First-principles data

r2SCAN meta-GGA run on monoclinic RbCuTa₂Te₅ (P2₁/m, #11) finished: net spin moment = 0.0 μB/atom
r2SCAN+rVV10 run on cubic Sr₂CrSbO₆ (Fm-3m, #225) finished: net spin moment = 0.0 μB/atom
r2SCAN meta-GGA run on hexagonal Na₂Cu₂ZnSe₃ (P6₃mc, #186) finished: net spin moment = 0.0 μB/atom
r2SCAN meta-GGA run on layered perovskite potassium tetrafluorozincate finished: net spin moment = 0.0 μB/atom
r2SCAN meta-GGA run on trigonal NaFe₂Al₃O₉ (P-3, #147) finished: net spin moment = 0.0 μB/atom
r2SCAN+U run on tetragonal Cs₄Rb₃Ni₂F₁₁ (I4/mmm, #139) finished: net spin moment = 0.0 μB/atom
r2SCAN meta-GGA run on monoclinic PtIrF₈ (P2, #3) finished: net spin moment = 0.1 μB/atom
r2SCAN meta-GGA run on monoclinic NaBH₄S₄ (Pc, #7) finished: net spin moment = 0.0 μB/atom
r2SCAN meta-GGA run on tetragonal Co₃Be₇Si₂ (I4/mmm, #139) finished: net spin moment = 0.0 μB/atom
r2SCAN meta-GGA run on icosahedral boron arsenide (B₆As) finished: net spin moment = 0.0 μB/atom
r2SCAN+rVV10 run on ilmenite NaBiO3 (R-3) finished: net spin moment = 0.0 μB/atom
r2SCAN+rVV10 run on rhombohedral Pb₃Bi₂Sn₃S₉ (R3m, #160) finished: net spin moment = 0.0 μB/atom